Computed values

When cubic Cu3 S4 Zr1 (space group No. 215) is calculated with optB88-vdW, the ΔEf is -0.73 eV per atom. When cubic niobium monoxide (NbO) (space group No. 221) is calculated with optB88-vdW (remark: without LO-TO splitting), the highest phonon wavenumber at q = 0 (without LO–TO splitting) is 450 cm⁻¹. When monoclinic Al1 As1 In3 N3 (space group No. 8) is calculated with DFT-PBEsol (remark: doubtful: the gap is so narrow that the bands may be crossed or inverted), the calculated minimum direct band gap is 0.128 eV. We ran DFT-HSE06 on CdSnS2 (space group C2/m) and found that its calculated minimum direct band gap is 1.150 eV.